Computed values

Compound; Symmetry; System; Theory; CBM depth below vacuum [eV]
orthorhombic Ag2SO4; Fddd; (001) surface, ending in 2 O over Ag2S, from the bulk band edges; HSE06; 4.1
3R-CuAlO2 (01-18); -; O termination above CuAl, from the bulk band edges; HSE06; 2.1